Calculated properties

Q: What does LAK on r2SCAN geometries give for an O atom (bonded to 2 In and 1 Ga; 2.81 Å from the defect) at an O vacancy (charge 0; the missing O was bonded to 1 In, 2 Ga and 1 Zn; nearest metals Ga at 1.5 Å, Ga at 1.7 Å, Zn at 2.2 Å, In at 2.4 Å and Ga at 3.5 Å) in amorphous form of InGaZnO4 (remark: such values missed their lab check; a learned potential made the glass)?
A: The ¹⁷O quadrupole coupling constant (C_Q) is 4.22 MHz.